We ran r2SCAN+rVV10 shifted to the HSE06 gap on Ca₃PBr₃ (P2₁/m, monoclinic) and found that its theoretical excess of the optical onset over the energy gap is 0.18 eV, its E_onset (direct absorption, α = 10/μm) is 3.36 eV, its α at 589 nm (direct transitions only) is 0.00 per μm and its theoretical maximum power conversion efficiency of a 0.5 μm thick solar cell from direct absorption is 6.6 %. When Tm₄Zr₃O₁₂ (P1̄, triclinic) is calculated with r2SCAN shifted to the HSE06 gap, the refractive index in the long-wavelength limit is 1.98, the high-frequency dielectric constant is 3.93, the refractive index n (λ = 589 nm) is 2.01, the zero-frequency electronic birefringence Δn(0) is 0.045, the birefringence Δn at 589 nm is 0.048 and the V-number is 45. We ran r2SCAN on YPd₃Si (P4mm, tetragonal) and found that its mean Bader charge on yttrium atoms is 1.85 e, its mean Bader charge on palladium atoms is -0.87 e and its mean Bader charge on silicon atoms is 0.75 e. We ran HSE06 on BaCuPuS₃ (Cmcm, orthorhombic) and found that its theoretical E_gap is 1.15 eV. When MgPt3Si (Cm) is calculated with r2SCAN, the V/N is 16.6 Å^3/atom. We ran r2SCAN+rVV10 on RbK₂TeF (P4/mmm, tetragonal) and found that its V/N is 29.9 Å^3/atom. When Sc₄InN₂S (P6̄m2, hexagonal) is calculated with r2SCAN, the indium electric field gradient (Vzz) is -28.2 ×10²¹ V/m², the EFG asymmetry parameter η at the In site is 0.00, the magnitude of the In quadrupole coupling constant is 526 MHz, the position of the highest-frequency peak in the indium NQR spectrum is 87.7 MHz, the nitrogen electric field gradient (Vzz) is 0.16 ×10²¹ V/m² and the EFG asymmetry parameter η at the N site is 0.00. When Ca3Cu8Ag (R3m) is calculated with r2SCAN, the reflectance (λ = 450 nm) is 54 %, the reflectance (λ = 550 nm) is 61 %, the reflectance (λ = 633 nm) is 66 % and the reflectance (λ = 650 nm) is 68 %. We ran HSE06 on Pr₂(CN₂)₃ (C2/m, monoclinic) (remark: 4f levels left out) and found that its theoretical E_gap is 3.57 eV. We ran r2SCAN on La₂Rh₃IrSb₄ (P4̄m2, tetragonal) and found that its total DOS at the Fermi energy calculated with SOC is 0.57 per eV per atom. When Ta₂Nb₄C₃As₃ (C2/c, monoclinic) is calculated with r2SCAN, the worst-axis ρ0λ is 15.5 ×10⁻¹⁶ Ω m². We ran HSE06 on CeSc₂WO₈ (Cmmm, orthorhombic) and found that its theoretical minimum direct energy gap is 3.63 eV, its theoretical fundamental gap including spin–orbit effects is 3.56 eV and its theoretical min. direct gap (incl. SOC) is 3.56 eV.